Computed values

We ran HSE06 on r2SCAN geometries on an In atom (bonded to 5 O; to 4 O without the defect; 3.65 Å from the defect) at an O vacancy holding one H (charge -1; as H on metal; the missing O was bonded to 1 In, 1 Ga and 1 Zn; nearest metals Zn at 1.6 Å, Ga at 2.1 Å, In at 2.7 Å, In at 3.6 Å and In at 3.7 Å) in reduced-density amorphous InGaZnO4 (ρ = 5.24 g cm⁻³) (remark: such values missed their lab check, which had only other elements; a learned potential made the glass; metals trap two of the electrons, and in HSE06 such forms are almost never as stable as charge +1; includes a lasting rearrangement of the glass) and found that its ¹¹⁵In NQCC (C_Q) is 383 MHz.